Computed values

compound & symmetry & theory & remark & formation energy [eV per atom] \\
\hline
KYO₂ & P6₃/mmc & DFT (r2SCAN) & - & -3.02 \\
AgGaSnSe4 & I-4 & DFT-LDA & - & -0.36 \\
HfV₂C₂ & R-3m & AM05 & - & -0.59 \\
YCo₃NiSn & P2/m & DFT (PBEsol) & - & -0.21 \\
VTa₄NbC₆ & P-3m1 & DFT-LDA & doubtful: it includes the strain energy of another functional's geometry & -0.63 \\
AlSnTe3 & P-31m & rVV10 & - & -0.19 \\
MgRuCuSn & F-43m & DFT (PBEsol) & - & -0.06 \\
AgInS2 & P-4m2 & DFT (r2SCAN) & - & -0.58 \\